1. Cd3O2Cl2 (P21/c): DFT (r2SCAN) shortest interatomic distance d_min 2.133 angstrom
2. Pd5Te2 (#12): DFT (r2SCAN) shortest interatomic distance d_min 2.681 angstrom
3. CdGe2Na6 (#12): DFT (r2SCAN) shortest interatomic distance d_min 2.573 angstrom
4. KNaO2Tl2 (#8): hybrid DFT (HSE06) shortest interatomic distance d_min 2.336 angstrom
5. Al2InPd8 (#12): DFT (r2SCAN) shortest interatomic distance d_min 2.499 angstrom
6. FeNi4Pd (#12): DFT (r2SCAN) shortest interatomic distance d_min 2.461 angstrom
7. AlAuCaMg (#12): DFT (r2SCAN) shortest interatomic distance d_min 2.615 angstrom
8. Ca3Ga2Ge4 (#12): DFT (r2SCAN) shortest interatomic distance d_min 2.500 angstrom